Computed values

At the DFT (PBEsol) level, the neutral Ga vacancy (V_Ga) (next to 4 N) in InGa2N2As (space group No. 44) (30-atom supercell, elemental reference states) shows a ΔEf of 1.90 eV.